crystal & symmetry & system & functional & result \\
\hline
Cu & Fm-3m & Mo_Cu–F_Cu defect pair, 108-site supercell, 4.58 Å apart, on lattice sites 4.37 Å apart, sharing no host neighbours & r²SCAN & relaxation volume difference ΔΩ$_{rel}$ (pair minus sum of isolated defects) -0.2 Å^3; maximum host-atom displacement 0.06 angstrom; Bader charge on Mo 0.55 e; minimum Mo-Cu distance 2.56 angstrom; off-center displacement of Mo 0.01 angstrom; Bader charge on F -0.75 e \\
Al & Fm-3m & Mn_Al + N_i defect complex, 108-site supercell, pair separation 4.33 Å, 1 common host neighbor, N coordinated by 4 Al & r²SCAN & relaxation volume difference ΔΩ$_{rel}$ (pair minus sum of isolated defects) 0.5 Å^3; maximum host-atom displacement 0.16 angstrom; Bader charge on Mn -0.33 e; minimum Mn-Al distance 2.69 angstrom; off-center displacement of Mn 0.01 angstrom; Bader charge on N -2.46 e \\